- tetragonal CaMgHf₂P₄ (P4/mmm), Mg_Hf×, 64-atom supercell: r²SCAN density of states within about 0.4 eV of the Fermi energy 0.251 states/eV per atom
- monoclinic In₃GaGeTe₅ (C2), Bi_Te (site 5 of 5), 1/15 substitution: rev-vdW-DF2 density of states within about 0.4 eV of the Fermi energy 0.393 states/eV per atom
- ZrRuO4 (I41md): SCAN density of states within about 0.4 eV of the Fermi energy 0.495 states/eV per atom
- hexagonal TaMoS₂Se₂ (P-6m2): r²SCAN density of states within about 0.4 eV of the Fermi energy 0.338 states/eV per atom
- rhombohedral Hf₂Ti₃CN₄ (R3m): SCAN density of states within about 0.4 eV of the Fermi energy 0.343 states/eV per atom
- orthorhombic MgScB₄ (Pmmm), Cu_Mg, 1/4 substitution: PBE density of states within about 0.4 eV of the Fermi energy 0.208 states/eV per atom
- fcc niobium dihydride, V_H×, 48-atom supercell: PBEsol density of states within about 0.4 eV of the Fermi energy 0.350 states/eV per atom
- tetragonal MnFeNi (I4mm), V_Mn×, 54-atom supercell: r²SCAN density of states within about 0.4 eV of the Fermi energy 0.651 states/eV per atom, spin polarization near EF -1.40 %, largest local magnetic moment (spin contribution) 3.396 Bohr magnetons